1. indium gallium zinc oxide in P2/m, no. 10, interstitial oxygen complexed with tungsten on the indium site, Ga and Zn ordered in rows, charge +1, on the In site with 6 O at 2.17 to 2.23 Å, atom: In with 5 O at 2.08 to 2.28 Å, 2.1 Å from the defect: r2SCAN Bader charge of In (ground state) 1.90 e, change in the Bader charge of In (from the perfect crystal) -0.04 e
2. surface-hydroxylated bixbyite-structured In₂O₃(111) bearing 3.4 bridge-bonded OH per nm², surface In atom (bonded to 5 O, and to O of the adsorbate; 1.7 Å below the adsorbate-free surface's top heavy atom; one of 3 alike) beside the adsorbed product of the step OH* + MeSO3H → O3SMe* + H2O, adsorbate coverage of 0.56 per nm²: r2SCAN on r2SCAN+rVV10 geometries (remark: the product may have lower forms) Bader charge of In (ground state) 1.94 e, Bader charge of In (with the core hole, counting its charge) 2.37 e, range of the initial-state In 3d5/2 shifts over the like atoms (highest less lowest) 0.31 eV
3. zinc-blende indium(III) phosphide, chlorine on the phosphorus site, defect charge of +2: r2SCAN Bader charge of In (mean over 4 atoms 2.9 Å from the defect's centre) 0.86 e, Bader charge of P (mean over 11 atoms 4.2 Å from the defect's centre) -0.81 e